Simulation summary

DFT (LDA) run on Cu2PbO2 in C2/c, #15, applied [100]–[010] shear of +2.25% finished: strain energy per atom = 0.341 meV/atom, shear component of the stress tensor = 0.352 GPa
rev-vdW-DF2 run on selenium monobromide in Aea2, #41, ε_biax = +0.8% in the (010) plane finished: strain energy per atom = 0.240 meV/atom, direction-averaged in-plane stress σ_ip (positive for tension) = 0.295 GPa
MACE-MPA-0 (machine-learned potential) run on Sc2NbVAl4Sb4 in C222, #21, ε_biax = +0.8% in the (010) plane finished: strain energy per atom = 1.296 meV/atom, direction-averaged in-plane stress σ_ip (positive for tension) = 1.288 GPa
DFT-PBE run on Li2SbNbO6 in R-3, #148, uniaxial strain ∥ [11-20]: +2%, transverse dimensions constant (remark: doubtful: it includes the strain energy of another functional's geometry) finished: strain energy per atom = -5.238 meV/atom
PET-OMat-S (machine-learned potential) run on Li2MnFeO4 in P2, #3, +1.5% [010] uniaxial strain finished: strain energy per atom = 0.828 meV/atom, uniaxial tensile stress (negative in compression) = 1.867 GPa
DFT-PBEsol run on GaAlBi2 in P3m1, -2.4% uniaxial strain along [0001] finished: strain energy per atom = 4.552 meV/atom, uniaxial tensile stress (negative in compression) = -1.868 GPa
MACE-MPA-0 (machine-learned potential) run on ScIn3O6 in R3, #146, uniaxial strain ∥ [11-20]: +2%, transverse dimensions constant finished: strain energy per atom = 4.172 meV/atom, uniaxial tensile stress (negative in compression) = 5.131 GPa
PBE+D3(BJ) run on Bi3SbSe3Te3 in R3m, #160, applied [11-20]–[1-100] shear of +1.5% finished: strain energy per atom = 0.649 meV/atom, shear component of the stress tensor = 0.456 GPa
DFT-PBEsol run on cubic perovskite lanthanum aluminate, ε_biax = -1.5% in the (001) plane finished: strain energy per atom = 6.612 meV/atom, direction-averaged in-plane stress σ_ip (positive for tension) = -6.483 GPa
DFT-r2SCAN run on Na2HCl in R-3m, #166, ε_biax = -1.6% in the (0001) plane finished: strain energy per atom = 2.410 meV/atom, direction-averaged in-plane stress σ_ip (positive for tension) = -0.919 GPa
DFT-PBE run on InGaAlAs3 in Imm2, #44, ε_biax = +3% in the (100) plane finished: strain energy per atom = 16.20 meV/atom, direction-averaged in-plane stress σ_ip (positive for tension) = 3.371 GPa
PET-OMAD-S (machine-learned potential) run on Li8HfO6 in R-3, #148, ε_biax = +2.4% in the (0001) plane finished: strain energy per atom = 5.992 meV/atom, direction-averaged in-plane stress σ_ip (positive for tension) = 4.349 GPa